Computed values

Formula  Symmetry  Functional  Remark  top zone-centre optical mode [cm-1]
ordered AlSe₀.₅S₀.₅  P-6m2  PBE+D4  without LO-TO splitting  484